Calculated properties

Pt$_{4}$Ni (I4/m, no. 87) by PBEsol => length of lattice vector a 6.074 Å, lattice parameter c 3.853 Å
Fe$_{6}$Ge$_{2}$P (P-62m, no. 189) by r²SCAN => length of lattice vector a 6.360 Å, lattice parameter c 3.077 Å, mass density 7.878 g/cm3, average distance from each atom to its closest neighbor 2.346 Å, shortest nearest-neighbor distance 2.220 Å
CdO, (10-10) slab, about 13 Å thick by PBEsol => length of lattice vector a 3.624 Å, lattice parameter b 5.656 Å, average distance from each atom to its closest neighbor 2.137 Å, thickness t measured between outermost atomic centres 10.51 Å
Sc$_{5}$Ni$_{2}$Sn (Fmmm, no. 69) by r²SCAN => length of lattice vector a 10.16 Å, lattice parameter b 10.16 Å, lattice parameter c 12.41 Å